Calculations on an ordered monolayer of the thiol C6H5F9S (R-SH → RS* + ½ H2, R = 1H,1H,2H,2H-perfluorohexyl) on Pt(111) (clean surface) (3.75 molecules per nm², 1 per cell) with optB88-vdW on rev-vdW-DF2 geometries (remark: not checked against measurements) yield a reaction energy per molecule (from the uncoated surface and the gas, negative if favourable) of -2.21 eV.

Calculations on an O atom (bonded to 1 Ga and 3 Zn at 1.88 to 2.11 Å) in amorphous mixed oxide of indium, gallium and zinc in the atomic proportions 1:3:6 (defect-free, quenched sample 5) with HSE06 on r²SCAN geometries (remark: such values missed their lab check; a learned potential made the glass) yield a quadrupole coupling C_Q of ¹⁷O of -1.95 MHz.

Calculations on a Tc-on-Si substitution in zinc blende SiGe (an ordered alloy, charge 0, spin 1/2, about D2d symmetry, nucleus: Si with 4 Ge at 2.40 Å, 7.84 Å from the atom with the most spin, mean of 4 alike) with r²SCAN on HSE06 geometries yield a net spin on the atom (in its Voronoi cell) of 0.002 electrons.

With HSE06 on r²SCAN geometries, we obtain for an In atom (bonded to 6 O; to 5 O without the defect; 2.63 Å from the defect) at interstitial H (charge +1; as a hydroxyl; nearest metals In at 2.6 Å, In at 2.6 Å, In at 2.6 Å, In at 2.7 Å and Zn at 2.8 Å) in amorphous In-Zn-O with In:Zn = 2:1 (remark: such values missed their lab check, which had only other elements; a learned potential made the glass; includes a lasting rearrangement of the glass) a quadrupole coupling C_Q of ¹¹⁵In of 117 MHz.

Calculations on vanadium (V, which isn't a vacancy) on Si's site next to interstitial C in 4H-SiC (P63mc) (4H polytype, charge 0, spin 1/2, on the quasi-cubic site of Si, about Cs symmetry, nucleus: C with 1 C at 1.34 Å, 1 Si at 1.75 Å and 1 V at 1.87 Å, part of the defect, 1.87 Å from the atom with the most spin) with DD-PBE0 on HSE06 geometries yield an isotropic ¹³C hyperfine coupling a of 1.05 MHz, an axial ¹³C hyperfine coupling b (A∥ = a + 2b) of 12.3 MHz and a net spin on the atom (in its Voronoi cell) of 0.133 electrons.

Calculations on brittle cleavage along a (0001) sheet of Pd solutes occupying Ru lattice sites in elemental ruthenium (P6_3/mmc) (3.95 Pd per nm² or 1 per 4 primitive cells of the plane, neutral cell, cut between atomic planes 2.13 Å apart, with Pd in the crystal before cleaving) with DFT (r2SCAN) yield a Bader charge of Pd of -0.28 e, a shortest Pd-Ru distance of 2.679 Å and an expansion normal to the sheet of -0.02 Å.

With r²SCAN+rVV10 with HSE06 band edges, we obtain for a F-on-Te substitution in 2H-molybdenum(IV) telluride (P6_3/mmc) (remark: such peaks were too low in GaN; this method missed its lab check on levels) an emission peak if radiative (hole capture at charge 0) of 0.41 eV.

With PW6B95-D3(BJ)//ωB97X-D3(BJ), we obtain for the gas-phase oxidative addition of Cl2 to MoCl4 to form MoCl6 (remark: the same calculation in ωB97M-V missed its lab check on transition metals' reaction enthalpies) a reaction enthalpy at 298 K of -60.2 kJ/mol.

With rev-vdW-DF2, we obtain for an ordered monolayer of the carboxylic acid C12H25NO2 (R-COOH → RCOO* + H*, R = 11-aminoundecyl, H* on a surface anion) on clean monoclinic HfO2(-111) (2.29 molecules per nm², 1 per cell) (remark: this kind of calculation missed its lab check) a monolayer thickness (from the uncoated surface's top atom to the molecules', not counting H) of 7.5 Å.

Calculations on a Si atom (in Cl3Si; bonded to 3 Cl) of the adsorbed product of the step SiCl3* → SiCl2* + Cl* (earlier: Si2Cl6 dissociates at its bond to SiCl3; SiCl3 = trichlorosilyl) on Al2O3(0001) (α phase, clean surface) (coverage 0.73 per nm²) with r²SCAN ΔSCF on r²SCAN+rVV10 geometries (remark: not checked against measurements; the product may have lower forms) yield a core-level Si 2p3/2 binding-energy shift (relative to Si bonded to 3 Cl and Si in gaseous Si2Cl6) of -2.04 eV, an initial-state part of the Si 2p3/2 shift (relative to Si bonded to 3 Cl and Si in gaseous Si2Cl6) of -1.51 eV and a final-state (screening) part of the Si 2p3/2 shift (relative to Si bonded to 3 Cl and Si in gaseous Si2Cl6) of -0.53 eV.

With LAK on r²SCAN geometries, we obtain for an O atom (bonded to 1 In and 2 Ga; 3.20 Å from the defect) at interstitial H (charge -1; as H on metal; nearest metals Ga at 1.6 Å, Ga at 2.3 Å, Ga at 2.4 Å, Ga at 2.8 Å and Ga at 3.0 Å) in amorphous In-Ga-O with In:Ga = 1:5 (remark: such values missed their lab check; a learned potential made the glass; usually not the lowest form at this charge) a quadrupole coupling C_Q of ¹⁷O of 5.26 MHz.

With G0W0@ωB97X-D3(BJ)//ωB97X-D3(BJ), we obtain for gaseous Ni(MeCp)F (name: fluoro(methylcyclopentadienyl)nickel) (remark: not checked against measurements) a binding energy of occupied level 31 (counted from the highest, with levels of like energy grouped) of 33.6 eV.

Calculations on the reaction HCOOH* → COOH* + H* on Ir(111) precovered with 1.9 (MeCp) per nm² (1.61 nm² cell) with rev-vdW-DF2 (remark: this method missed its lab check on clean surfaces' barriers; the clean surface's cell may differ in width) yield an energy of the transition state less that on the clean surface, both relative to the gas of -0.16 eV.

With r²SCAN+rVV10, we obtain for a B atom (bonded to 3 F, and to O of the surface) of intact adsorbed BF3 on bare anatase TiO2(101) (coverage 0.86 per nm²) a shortest bond length B-F of 1.35 Å, a longest bond length B-F of 1.54 Å, a bond length B-O (to the surface) of 1.48 Å and a height above the adsorbate-free surface's top heavy atom of 1.5 Å.

With DFT (PBEsol), we obtain for the band of the Si-H stretch of SiH bonded to three Si (2 modes per cell) beside the reacting site before the step SiHCl3(g) → SiHCl2* + Cl* (at two bonded surface atoms (bare Ge and bare Ge)) on Si(110) covered with hydrogen except at the reacting site (1.3 nm² cell) a harmonic wavenumber (intensity-weighted mean) of 2085 cm-1.

With rev-vdW-DF2, we obtain for SiCH3 adsorbed on Si-terminated MnP-type RhSi(011) (axes b < a < c) precovered with 13.9 F per nm² (1.58 nm² cell) (remark: the surface itself rearranges; the layer rearranges into a lower form than its reference; an adsorbed state may be short-lived; the search may have missed a lower arrangement of the layer; may include a further rebuilding of the surface; the layer is metastable) a shortest bond from adsorbate Si to surface Rh of 2.32 Å, a shortest bond from adsorbate Si to surface Si of 2.58 Å, a C-H bond length within the adsorbate of 1.10 Å and a C-Si bond length within the adsorbate of 1.87 Å.

Calculations on an Au-on-Zr substitution in monoclinic zirconium(IV) oxide (charge +2, spin 1/2, about C1 symmetry, nucleus: Zr with 7 O at 2.03 to 2.28 Å, 2.17 Å from the atom with the most spin) with DD-PBE0 on HSE06 geometries (remark: the isotropic part lacks core polarization) yield an axial ⁹¹Zr hyperfine coupling b (A∥ = a + 2b) of -0.45 MHz.

Calculations on an O atom (neighbours Ga at 1.82 Å (which has 4 O), Ga at 1.86 Å (4 O), In at 2.18 Å (5 O)) in amorphous mixed oxide of indium, gallium and zinc in the atomic proportions 1:2:1 (defect-free, quenched sample 5, 1 eV broadening, energy scale calibrated to ZnO's measured peak) with r²SCAN with a full core hole (remark: such values missed their lab check; a learned potential made the glass) yield an onset of the O K-edge absorption (where the cross-section reaches 0.25 Mb) of 532.79 eV, a centroid of the O K-edge absorption (over 528 to 548 eV) of 538.57 eV, a peak energy of the O K-edge absorption (1st of 2 peaks) of 534.5 eV and a peak energy of the O K-edge absorption (2nd of 2 peaks) of 541.6 eV.

Calculations on the band of the O-H stretch of OH bonded to Hf (one mode per cell) at the reacting site after the step Hf-O-H* + GaMe3 → Hf-O-GaMe2* + CH4 (earlier: HfCl4 binds at O-H and loses Cl as HCl, then H2O replaces the grafted group's Cl with OH, releasing HCl (three times)) on α-cristobalite SiO2(101) with 4.9 single silanols per nm² (1.6 nm² cell) with r²SCAN+rVV10 (remark: not checked against measurements; the product may have lower forms) yield an infrared intensity (per cell, field normal to the surface) of 6.0 km/mol.

Calculations on the reaction dmbd* → CH3C(CH)C(CH2)CH3* + H* on Al/Ru-terminated RuAl(110) (dmbd: 2,3-dimethylbutadiene) with harmonic transition-state theory on rev-vdW-DF2 (remark: this method missed its lab check on barriers) yield a log10 of the forward rate constant in s⁻¹ (200 °C) of 9.9, a log10 of the forward rate constant in s⁻¹ (300 °C) of 10.5, a log10 of the forward rate constant in s⁻¹ (400 °C) of 10.9, a log10 of the backward rate constant in s⁻¹ (300 °C, per site at unit coverages) of 8.5 and a log10 of the reaction probability per collision from the gas (300 °C) of 0.0.

With LAK on r²SCAN+rVV10 geometries, we obtain for γ-InSe (R3m) with Si on 6.25% of the In sites (1.1×10²¹ cm⁻³) (bulk layered crystal, periodic array of neutral dopants, site beside 3 Se and 1 In (in its layer's upper half, along z), at the undoped r2SCAN+rVV10 lattice, site symmetry 3m, no spin-orbit coupling) (remark: not checked against measurements; another form is close in energy, and other methods may prefer it; its carriers are neither clearly free nor bound; the conduction band edge is ill-defined) a shift on doping of the lowest level into which the conduction band edge splits of -0.398 eV, a spectral weight of the lowest level into which the conduction band edge splits of 59 %, a shift on doping of the second-lowest level into which the conduction band edge splits of 0.301 eV and a spectral weight of the second-lowest level into which the conduction band edge splits of 35 %.

Calculations on neutral In–Sb bond hydrolysis in In(OH)2(H2O)–SbH2 (InSb cluster model) in water (3 further explicit waters, in pure water, hydrolysis) with ωB97M-V/SMD//B3LYP-D4 (remark: this method missed its lab check; includes the metal's uptake of water; the metal may hold too few waters) yield an electronic energy of the first transition state relative to the separated reactants (2 In-O bonds form and In-Sb breaks) of 50.7 kJ/mol, an electronic energy of the intermediate relative to the separated reactants (with the bond broken and no new group other than water on the metal) of 35.9 kJ/mol, an electronic energy of the second transition state relative to the separated reactants (H transfer) of 73.4 kJ/mol and an electronic energy of the product complex relative to the separated reactants of 7.3 kJ/mol.

Calculations on a complex of a Li-on-Ga substitution and a B-on-Ga substitution in wurtzite gallium mononitride (charge -1, C1 symmetry, local vibrational mode: the 9th highest of 9, in a phonon gap) with DFT (r2SCAN) (remark: its lab check passed, but had no case like this) yield an isotope shift of the harmonic wavenumber (¹⁰B in place of ¹¹B at the defect's B) of 1.7 cm-1, an isotope shift of the harmonic wavenumber (⁶Li in place of ⁷Li at the defect's Li) of 6.6 cm-1 and an isotope shift of the harmonic wavenumber (¹⁵N in place of ¹⁴N at an N 1.60 Å from the defect's B) of -4.9 cm-1.

Calculations on a complex of the O vacancy and a F-on-O substitution in α-quartz germanium(IV) oxide (P3_121) (charge 0, spin 1/2, about C1 symmetry, nucleus: Ge with 3 O at 1.78 to 1.79 Å, with the most spin) with hybrid DFT (HSE06) (remark: this charge is never the stable one; the isotropic part lacks core polarization) yield an isotropic ⁷³Ge hyperfine coupling a of -540 MHz and an axial ⁷³Ge hyperfine coupling b (A∥ = a + 2b) of -11.9 MHz.

With r²SCAN+rVV10, we obtain for an O atom (in C8H20N2OTa; bonded to H and Ta; accepting an H bond from O) of the adsorbed product of the step O-Ta(NtBu)(NEt2)2* + H2O → O-Ta(NtBu)(NEt2)(OH)* + HNEt2 (earlier: Ta(NtBu)(NEt2)3 binds at O-H and loses NEt2 as HNEt2) on hydroxylated hexagonal La2O3(0001) surface at a coverage of 10.0 OH nm⁻² (coverage 0.83 per nm²) (remark: one of several forms of this termination; the surface is metastable, as it has a lower form; the product may have lower forms) a bond length O-H of 0.96 Å, a bond length O-Ta of 2.02 Å, a hydrogen-bond length from H to its acceptor (accepted from O) of 2.14 Å and a height above the adsorbate-free surface's top heavy atom of 1.8 Å.

With r²SCAN+rVV10, we obtain for a C atom (bonded to 2 O and C, and to O of the surface) of intact adsorbed acetic acid on uncovered (111) face of In2O3 in its bixbyite form (coverage 0.56 per nm²) (remark: at best metastable, as a reacted form is lower) a shortest bond length C-O of 1.36 Å, a longest bond length C-O of 1.40 Å, a bond length C-C of 1.51 Å, a bond length C-O (to the surface) of 1.49 Å and a height above the adsorbate-free surface's top heavy atom of 1.3 Å.

Calculations on oxygen atoms inserted at random interstitial positions in cobalt monosilicide (P2_13) (3.1 per 100 lattice sites, begun with parallel moments) with DFT (PBEsol) yield a density of states at the Fermi level of 0.26 states/(eV atom).

Calculations on gaseous CoCl2 (name: cobalt dichloride) with binary-encounter-Bethe (BEB) theory on G0W0 levels//ωB97X-D3(BJ) (remark: not checked against measurements) yield a peak total electron-impact ionization cross section of 9.72 Å² and an electron energy at the peak of the ionization cross section of 78 eV.

Calculations on an O atom (bonded to 3 Si at 1.70 to 1.81 Å; 3.6 Å from the defect's centre; 3.6 Å into the amorphous SiO2 from the interface) at an O vacancy (charge +2; 2.9 Å into the amorphous SiO2 from the interface) in a stack of amorphous Al2O3 film on amorphous SiO2 with r²SCAN ΔSCF on HSE06 geometries (remark: atoms' shifts narrowly missed their lab check; one small model of the interface; includes this model's interface dipole) yield a core-level O 1s binding-energy shift (relative to the mean line inside the amorphous Al2O3 without the defect) of 3.93 eV.

Calculations on NH3(a) + Cl(a) → NH2(a) + HCl(a) on Ni2Al3(10-11) (Al-terminated) with harmonic transition-state theory on rev-vdW-DF2 (remark: this method missed its lab check on barriers) yield a log10 of the backward rate constant in s⁻¹ (300 °C, per site at unit coverages) of 9.0.

With r²SCAN-D4//ωB97X-D3(BJ), we obtain for an intermediate of the gas-phase ligand exchange Rh(acac)(cod) + AlI3 → Rh(cod)I + Al(acac)I2 (singlet, with both the old and the new bonds; acac: acetylacetonate, cod: 1,5-cyclooctadiene) (remark: not checked against measurements) an enthalpy at 298 K relative to the separated reactants of -133.2 kJ/mol.

With r²SCAN+rVV10, we obtain for a wurtzite Ga0.67Sc0.33N(0001) capacitor with Re(0001) electrodes under short-circuit boundary conditions (8 cation planes thick, ordered alloy with zigzag chains of the rarer cation, hcp Re strained to fit the film, single domain, planes counted from the interface that the polarization points away from) (remark: not checked against measurements; an interface reacted) an out-of-plane polar cation-anion offset in cation plane 7 of 0.58 Å and an out-of-plane polar cation-anion offset in cation plane 8 of 0.64 Å.